Computed values

Formula, Symmetry, Case, Method, Remark, Result
monoclinic ZrO2, P21/c, "interstitial Zr, net spin 0 μB at charge +4 and 1 μB at charge +3", HSE06 hybrid DFT, an unsure charge correction; such energies were too low in their lab check, vertical emission energy if radiative (electron capture at charge +4) 1.49 eV; vertical photoionization energy (electron release from charge +3) 3.16 eV
a-GeSe2, -, one N2 molecule, transition-state theory on r²SCAN on r²SCAN+rVV10 geometries, "not checked against measurements; a learned potential made the glass; uncertain by an order of magnitude or more; a real film may be far more permeable; in some cells the top is approximate, as no saddle converged", "log10 of the permeability in mol/(m s Pa) (dilute gas, 25 °C, median over 5 cells) -30.0; log10 of the permeability in mol/(m s Pa) (dilute gas, 200 °C, median over 5 cells) -24.3; log10 of the permeability in mol/(m s Pa) (dilute gas, 400 °C, median over 5 cells) -21.4"
uncovered (0001) face of ruthenium, -, "band of the C-C stretch of CH bonded to two C and Ru (the 3rd highest in wavenumber of 4 such; one mode per cell) at the reacting site after the step RuCp2 → C10H9Ru* + H* (RuCp2 dissociates at a C-H bond of a ring), simulation cell of 1.0 nm²", r²SCAN+rVV10, not checked against measurements; the product may have lower forms, "infrared intensity (per cell, field normal to the surface) 3.9 km/mol"
gaseous RuCl(NH2), -, name: amidochlororuthenium, binary-encounter-Bethe (BEB) theory on G0W0 levels//ωB97X-D3(BJ), not checked against measurements, peak total electron-impact ionization cross section 12.6 Å²; electron energy at the peak of the ionization cross section 72 eV
"hydroxylated α-cristobalite SiO2(101) (single silanols, 4.9 OH/nm²)", -, "band of the Hf-O stretch of O bonded to Ga and Hf (mixed with the Ga-O stretch of O bonded to Ga and Hf; one mode per cell) at the reacting site after the step Ga-O-H* + HfCl4 → Ga-O-HfCl3* + HCl (earlier: GaMe3 binds at O-H and loses Me as CH4, then H2O replaces the grafted group's Me with OH, releasing CH4 (twice)), simulation cell of 1.6 nm²", r²SCAN+rVV10, such values missed their lab check in r2SCAN+rVV10; the product may have lower forms, harmonic wavenumber 928 cm-1; harmonic wavenumber with D in place of H 931 cm-1
"Si0.5Ge0.5(100)-(2×1), with one Cl on each dimer atom", -, "etch step (*Si)2SiCl2 + Cl(g) → (*Si)SiCl3 + *Si• (Cl• breaking the Si-Si back bond; once the site has reacted with 1 Cl2), at a site where one Si atom starts bonded to Cl at 2.04, Cl at 2.06, Si at 2.33, Si at 2.34 Å, 1.22 nm² cell", rev-vdW-DF2//r²SCAN+rVV10, not checked against measurements; includes the strain of a crowded layer; one random arrangement of the alloy; the path was followed in a higher electronic state; without the halogen atom's spin-orbit coupling, reaction energy (from the separated reactants to the product) -2.09 eV
monoclinic HfO2, -, "W interstitial (W_{i}), total spin moment of 0 μB in the +2 charge state and 1 μB in the +1 charge state", HISS, such values missed their lab check, "relaxation energy (charge +2, from the geometry of charge +1) 1.28 eV; Huang Rhys factor (charge +2, from the geometry of charge +1) 49; effective phonon energy (charge +2, along the +2/+1 configuration coordinate) 22 meV; relaxation energy (charge +1, from the geometry of charge +2) 1.55 eV; Huang Rhys factor (charge +1, from the geometry of charge +2) 72; effective phonon energy (charge +1, along the +2/+1 configuration coordinate) 19 meV"
wurtzite-type GaN with strontium substituted on 25% and titanium on 25% of the cation sites, -, "stress-free, Ga24Sr12Ti12N48 SQS supercell, one configuration, monodomain", DFT (PBEsol), the same calculation in r2SCAN+rVV10 missed its lab check, "piezoelectric constant d33 11.0 pm/V; piezoelectric constant d31 -4.4 pm/V; piezoelectric constant d15 -5.0 pm/V; piezoelectric constant d33,f of a clamped film (along c) 6.51 pm/V"
a-In-Ga-O (cation ratio In:Ga = 1:1), -, "O atom (neighbours Ga at 1.92 Å (which has 5 O), Ga at 2.05 Å (4 O), In at 2.19 Å (6 O), In at 2.21 Å (4 O); 2.43 Å from the defect) at an O vacancy holding one H (charge +1; as H on metal; the missing O was bonded to 1 In and 2 Ga; nearest metals Ga at 1.6 Å, In at 2.1 Å, Ga at 2.1 Å, In at 3.5 Å and Ga at 3.7 Å)", HSE06 on r²SCAN geometries, such values missed their lab check; a learned potential made the glass, quadrupole coupling C_Q of ¹⁷O 1.06 MHz; field-gradient asymmetry η 0.48
diamond cubic Si, Fd-3m, "Bi on Si's site next to C on Si's site, charge 0, spin 1/2, about C3v symmetry, nucleus: Si with 4 Si at 2.35 to 2.36 Å, 9.35 Å from the atom with the most spin, mean of 3 alike", HSE06 hybrid DFT, "rough, as it's sensitive to the k-mesh; the isotropic part lacks core polarization", principal ²⁹Si hyperfine value (smallest in size) -11.0 MHz; principal ²⁹Si hyperfine value (middle in size) -11.2 MHz; principal ²⁹Si hyperfine value (largest in size) -11.5 MHz
amorphous In-Ga-Zn oxide (In:Ga:Zn = 1:1:4), -, "Zn atom (bonded to 4 O at 1.99 to 2.05 Å), defect-free, quenched sample 6", LAK on r²SCAN geometries, such values missed their lab check; a learned potential made the glass, quadrupole coupling C_Q of ⁶⁷Zn 35.3 MHz
amorphous InGaZnO4 of low density (4.75 g/cm³), -, "O atom (bonded to 2 Ga and 1 Zn; to 1 Ga and 2 Zn without the defect; 2.46 Å from the defect) at an O vacancy holding one H (charge +1; as H on metal; the missing O was bonded to 2 In and 1 Ga; nearest metals Ga at 1.7 Å, In at 2.2 Å, In at 2.3 Å, Ga at 3.0 Å and Zn at 3.1 Å)", LAK on r²SCAN geometries, "such values missed their lab check; a learned potential made the glass; the sign means little, as η is near 1", quadrupole coupling C_Q of ¹⁷O -4.32 MHz
PtAl2, "Fm-3m, No. 225", "bismuth impurity atoms dissolved, chemical potentials bounded by the elemental phases or spontaneous vacancy formation, competing compounds not considered", optB86b-vdW on r²SCAN geometries, the same calculation in r2SCAN missed its lab check, "equilibrium activation energy of diffusion by Al vacancies, from its most stable site (Pt-rich) 1.46 eV; equilibrium activation energy of diffusion by Al vacancies, from its most stable site (Al-rich) 4.14 eV"
short-circuited Mo(110)/Pca2_1-Hf0.5Zr0.5O2(001)/Mo(110) heterostructure, -, "8 cation planes thick, ordered alloy, bcc Mo strained to fit the film, abrupt single-domain model, polarization counted from cubic fluorite, polarized from bottom to top, with one added O atom in the top electrode, one per 79 Å², neutral cell, planes counted from the interface that the polarization points away from", r²SCAN+rVV10, not checked against measurements, defect-induced band shift relative to the Fermi level in cation plane 7 -0.03 eV; defect-induced band shift relative to the Fermi level in cation plane 8 -0.07 eV
reaction HI* → H* + I* on Si-terminated TaSi2(10-12) precovered with 7.9 Si per nm², -, A = 1.53 nm², rev-vdW-DF2, this method missed its lab check on clean surfaces' barriers; the surface itself rearranges, reverse activation barrier from the separately adsorbed products 1.10 eV
lone H ad-atom on Hf(0001), -, -, r²SCAN+rVV10, not checked against measurements; the slab's magnetism may be an artefact, adsorption energy from the free atom (negative if bound) -3.631 eV